[optPBE-vdW] HgZnSSe (space group R3m), under biaxial strain of -1.5% in the (0001) plane, other dimensions fixed: elastic strain energy = 4.377 meV/atom, average in-plane normal stress (+ tensile, − compressive) = -1.757 GPa
[SCAN+rVV10] ordered Rb0.75K0.25I (space group Cmmm), under biaxial strain of -3% in the (001) plane, other dimensions fixed: elastic strain energy = 8.921 meV/atom, average in-plane normal stress (+ tensile, − compressive) = -1.070 GPa
[r2SCAN+D3(BJ)] FrLiHgS2 (space group I-4m2), shear strain of +2.25% between the [110] and [001] directions: elastic strain energy = 0.688 meV/atom, shear stress τ = 0.377 GPa
[MEAM (force field)] Co2Fe3 (space group C2/m), under biaxial strain of +2.4% in the (001) plane: elastic strain energy = 14.92 meV/atom, average in-plane normal stress (+ tensile, − compressive) = 7.939 GPa
[r2SCAN] zinc-blende InSb (space group F-43m), -1% uniaxial strain along [110]: elastic strain energy = 0.635 meV/atom, uniaxial stress (+ tensile, − compressive) = -0.595 GPa
[r2SCAN] ordered Si0.5Ge0.5 (space group R-3m), under biaxial strain of +0.75% in the (0001) plane: elastic strain energy = 1.439 meV/atom, average in-plane normal stress (+ tensile, − compressive) = 1.531 GPa
[PBEsol] BeCdSe2 (space group P-4m2), -0.5% biaxial strain in the (001) plane: elastic strain energy = 0.281 meV/atom, average in-plane normal stress (+ tensile, − compressive) = -0.390 GPa
[r2SCAN] ReB2-type ruthenium diboride, uniaxial strain ε = +2% along [0001] (remark: doubtful): elastic strain energy = 8.322 meV/atom
[r2SCAN] ordered MgS0.5Te0.5 (space group P3m1), under biaxial strain of +0.75% in the (0001) plane: elastic strain energy = 0.744 meV/atom, average in-plane normal stress (+ tensile, − compressive) = 0.583 GPa
[HSE06] ordered Sr0.5Ca0.5Sb2 (space group P-1), under biaxial strain of +0.5% in the (001) plane: elastic strain energy = 0.364 meV/atom, average in-plane normal stress (+ tensile, − compressive) = 0.383 GPa
[AM05] GaAlBP3 (space group P3m1), under biaxial strain of +1.5% in the (0001) plane: elastic strain energy = 4.705 meV/atom, average in-plane normal stress (+ tensile, − compressive) = 2.885 GPa
[r2SCAN] SiO2 (silicon dioxide) (space group Ibam), uniaxial strain ∥ [100]: -3.6%, transverse dimensions constant: elastic strain energy = 3.178 meV/atom, uniaxial stress (+ tensile, − compressive) = -2.331 GPa